Simulation summary

| Compound | Case | Theory | Remark | ⁷¹Ga quadrupolar coupling constant C_Q [MHz] | Electric-field-gradient (EFG) asymmetry η |
|---|---|---|---|---|---|
| amorphous InGaZnO4 cooled from the melt at 3 K/ps | Ga atom (bonded to 5 O; 3.55 Å from the defect) at an O vacancy holding one H (charge -1; as H on metal; the missing O was bonded to 2 In, 1 Ga and 1 Zn; nearest metals Zn at 1.7 Å, Ga at 1.7 Å, In at 2.0 Å, In at 2.3 Å and Zn at 3.2 Å) | r²SCAN | such values missed their lab check; a learned potential made the glass; it may ionize in a larger cell; metals trap two of the electrons, and in HSE06 such forms are almost never as stable as charge +1 | 10.0 | 0.78 |